GGA-PBE predicts that C54 TiSi2 (Fddd) (+1.5% uniaxial strain along [010], other dimensions held) has an electronic density of states near the Fermi level (within about 0.2 eV) of 0.378 states/eV per atom, an E(ε) − E(0) of 2.783 meV per atom and a σ (uniaxial, tension positive) of 4.345 GPa. GGA-PBEsol predicts that WNbC2 (Imm2) has an electronic density of states near the Fermi level (within about 0.2 eV) of 0.564 states/eV per atom, a mean magnitude of the group velocity on the Fermi surface of 3.410 10⁵ m/s, a polarization-averaged intraband plasma energy of 4.579 eV and a ρ_0λ averaged over transport directions of 9.668 10⁻¹⁶ Ω m². r²SCAN predicts that WRuSi (F-43m) (remark: doubtful) has an electronic density of states near the Fermi level (within about 0.2 eV) of 0.056 states/eV per atom. GGA-PBEsol predicts that 3R-calcium disilicide (+2.4% uniaxial deformation along [11-20]) has an electronic density of states near the Fermi level (within about 0.2 eV) of 0.246 states/eV per atom, a mean magnitude of the group velocity on the Fermi surface of 4.226 10⁵ m/s, a polarization-averaged intraband plasma energy of 2.506 eV, a ρ_0λ averaged over transport directions of 39.65 10⁻¹⁶ Ω m², an E(ε) − E(0) of 4.082 meV per atom and a σ (uniaxial, tension positive) of 2.527 GPa.